Calculated properties

formula; case; theory; remark; result
reaction Rh(cod)(Cp)* → Rh(cyclo[CCHCHCHCH])(cod)* + H* on Rh(111) precovered with 5.7 NH per nm²; 1.57 nm² cell, cod: 1,5-cyclooctadiene; harmonic transition-state theory on r2SCAN+rVV10//rev-vdW-DF2; "the same calculation in rev-vdW-DF2 missed its lab check on clean surfaces' barriers; any barrier to entering the layer is left out; the slab's lower magnetic state isn't used; may be too fast, as any rise to the separated fragments isn't counted"; log10 of the reactive sticking probability at 300 °C, assuming no blocking by the layer -0.1
gas-phase reaction Ti(C5Me5)(OMe)3 + NH3 → Ti(NH2)(OMe)3 + C5Me5H; -; r2SCAN-D4//PBE0-D3(BJ); "not checked against measurements; the barrier from the reactants' complex may be much higher"; Δ‡H (one step, 298 K, from separated reactants) 136.1 kJ mol⁻¹